- substitutional C on an O site near the amorphous HfO<sub>2</sub>/amorphous InGaZn<sub>4</sub>O<sub>7</sub> interface, 0.2 Å from interface 1 on the amorphous HfO<sub>2</sub> side: DFT-r2SCAN (remark: one site in one model; one charge is only metastable; includes a wider rearrangement of the stack; an unsure charge correction; its depth differs with its charge; the same calculation in HSE06 missed its lab check) transition level above valence band of amorphous InGaZn4O7 (+6/+5) 2.15 eV, transition level above valence band of amorphous InGaZn4O7 (+6/+4) 1.35 eV
- bixbyite In<sub>2</sub>O<sub>3</sub>(111) ALD starting surface with 3.4 bridging hydroxyls (OH) per nm², reaction O-H* + O-In(OH)2* → (O)2In(OH)* + H2O (condensation; following O-H* + InMe3 → O-InMe2* + CH4 and then O-InMe2* + H2O → O-InMe(OH)* + CH4 and then O-InMe(OH)* + H2O → O-In(OH)2* + CH4; the grafted In is bonded to one O and one OH of the surface), 1.78 nm² simulation cell: rev-vdW-DF2//r2SCAN+rVV10 (remark: not checked against measurements) reaction energy (to the separated products, at the best site found) 1.22 eV